DFT results

r2SCAN+rVV10 gives TiPd$_{2}$O$_{6}$ (P$\bar{3}$1m) a conduction-band effective mass of 0.64 m0.

r²SCAN predicts that InGa2Al2P5 (I-4m2) has a conduction-band effective mass of 0.31 m0.

HSE gives ordered Mg$_{0.5}$Hg$_{0.25}$Zn$_{0.25}$Se (P$\bar{4}$m2) a conduction-band effective mass of 0.15 m0.

r²SCAN gives Sc2Cu2S2TeSe (Cm) a conduction-band effective mass of 1.29 m0.

GGA-PBEsol predicts that Cd$_{4}$MgHgSe$_{5}$Te (Cm) has a conduction-band effective mass of 0.05 m0.

GGA-PBEsol gives KLiIn2Se4 (I-4) a conduction-band effective mass of 0.23 m0.

HSE gives LaNaOTe (P4/nmm) a conduction-band effective mass of 1.59 m0.

rVV10 predicts that Ac$_{2}$YTl$_{3}$Te$_{6}$ (C2/m) has a conduction-band effective mass of 0.58 m0.